rutile germanium dioxide, Ge vacancy (V(Ge)), charge -2, spin 1, about Ci symmetry, nucleus: Ge with 6 O at 1.85 to 1.90 Å, 1.9 Å from the atom with the most spin, mean of 2 alike by hybrid DFT (HSE06) => quadrupole coupling eQVzz/h of ⁷³Ge 14.1 MHz, field-gradient asymmetry η 0.29, net spin on the atom (in its Voronoi cell) -0.008 electrons, net s spin on the atom (in its PAW sphere) -0.004 electrons, net p spin on the atom (in its PAW sphere) -0.008 electrons, net d spin on the atom (in its PAW sphere) -0.001 electrons